zincblende aluminum monophosphide, +1% strain applied along the [111] axis | PBEsol | unit-cell parameter a: 5.487 angstrom | theoretical density: 2.331 g/cm3 | mean nearest-neighbour distance: 2.373 angstrom | d_min(Al–first shell): 2.373 angstrom | maximum first-shell bond length around aluminum: 2.383 angstrom | average transverse strain: -0.218 % [experimental value: unstrained AlP (F-43m): a = 5.463 Å (synthesised from stoichiometric elements, X-ray diffraction); unstrained AlP (cubic, F-43m): density 2.4 g/cm³ (300 K)]
FeSeS (space group P2_12_12), 2/2 superlattice | PET-OMat-S (machine-learned potential) | heat of formation: -0.40 eV per atom
NbRuRhGa (space group P4mm) | vdW-DF2 (remark: doubtful: it includes the strain energy of another functional's geometry) | heat of formation: -0.23 eV per atom
cubic lutetium dihydride, external pressure of 4 GPa | r2SCAN | electron-phonon coupling constant λ: 0.318 | electron mean free path at 300 K: 10.70 nm